First-principles data

amorphous InGaZnO4 (cooled at 3 K/ps), O atom (bonded to 2 Ga and 1 Zn; 2.48 Å from the defect) at an O vacancy holding one H (charge -1; as H on metal; the missing O was bonded to 3 Ga; nearest metals Ga at 1.9 Å, Ga at 2.4 Å, Ga at 2.5 Å, Ga at 2.7 Å and Zn at 3.4 Å) by r2SCAN (remark: such values missed their lab check; a learned potential made the glass; it may ionize in a larger cell; metals trap two of the electrons, and in HSE06 such forms are almost never as stable as charge +1) → ¹⁷O quadrupole coupling constant (C_Q) 5.41 MHz, EFG asymmetry parameter η 0.89